[DD-PBE0 on HSE06 geometries] α-Al2O3 [R-3c], C on O's site next to a vacancy of O, charge +1, spin 1/2, about C1 symmetry, nucleus: Al with 5 O at 1.88 to 2.02 Å and 1 C at 1.99 Å, 1.99 Å from the atom with the most spin (remark: the isotropic part lacks core polarization): isotropic hyperfine parameter a for ²⁷Al = 35.4 MHz, ²⁷Al anisotropic hyperfine constant b (A∥ = a + 2b) = 5.82 MHz